{"compound": "GeBrF", "space_group": "P21/m", "method": "r²SCAN+rVV10", "hole mass (along c) [m_e]": 0.38, "hole mass (along b) [m_e]": 2.2, "hole mass (normal to the bc plane) [m_e]": 4.8}
{"compound": "Pb2Cu(OH)4Cl2", "space_group": "P4mm", "method": "r²SCAN+U+rVV10", "field gradient Vzz (Pb) [×10²¹ V/m²]": -11.3, "field gradient's asymmetry (Pb)": 0.39, "field gradient Vzz (Cu) [×10²¹ V/m²]": -15.8, "field gradient's asymmetry (Cu)": 0.00, "quadrupole coupling size (Cu) [MHz]": 84.2, "highest NQR line (Cu) [MHz]": 42.1}
{"compound": "monoclinic RbAcTiS4", "space_group": "#11", "method": "r²SCAN+rVV10", "electron density of states mass [m_e]": 3.9, "effective density of conduction states at 300 K [per cm³]": 1.9e+20, "distance to the next conduction band [eV]": 0.13, "hole mass [m_e]": 1.4, "hole density of states mass [m_e]": 3.0, "effective density of valence states at 300 K [per cm³]": 1.3e+20}
{"compound": "monoclinic CaMgCu", "space_group": "#14", "method": "r2SCAN", "colour CIELAB (L*)": 91, "colour CIELAB (a*)": -2, "colour CIELAB (b*)": 7, "colour CIELAB (C*)": 8}
{"compound": "monoclinic Ca2LaPt2", "space_group": "#11", "method": "r2SCAN", "resistivity times mean free path along worst axis [×10⁻¹⁶ Ω m²]": 35.5}
{"compound": "rhombohedral Sr4PdO6", "space_group": "#167", "method": "r²SCAN + spin-orbit coupling", "r2SCAN gap with the coupling [eV]": 2.01}
{"compound": "cubic SrPdH3", "space_group": "#221", "method": "r2SCAN", "formation energy [eV per atom]": -0.58}
{"compound": "tetragonal EuMn4Al8", "space_group": "#139", "method": "r2SCAN", "density [g/cm³]": 4.70}